Bi2OSe2 (space group Cmc21)
functional: r²SCAN+rVV10
maximum phonon wavenumber: 483 cm-1
highest longitudinal-optic mode frequency at the Brillouin zone centre: 483 cm-1
first moment of the normalized phonon density of states: 146 cm-1
θ_D (from mean phonon frequency): 280 K
largest gap in the vibrational density of states (VDOS): 49 cm-1
zero-point energy: 27.2 meV atom⁻¹

GaIrTh (space group No. 189)
functional: r2SCAN
maximum phonon wavenumber: 200 cm-1
first moment of the normalized phonon density of states: 112 cm-1
θ_D (from mean phonon frequency): 215 K
largest gap in the vibrational density of states (VDOS): 7 cm-1
zero-point energy: 20.8 meV atom⁻¹
c_v at 298 K: 0.147 kJ/(kg K)